Al2Ba3Si2 (Immm), +0.5% (001) biaxial strain
functional: r²SCAN
longest distance from Al to its first shell of neighbours: 2.597 Å
strain normal to the (001) plane: -0.326 %

AlB3N4 (Pmm2), pressurized to 2 GPa
functional: PBE+D3(BJ)
longest distance from Al to its first shell of neighbours: 1.696 Å
change in volume: -5.068 %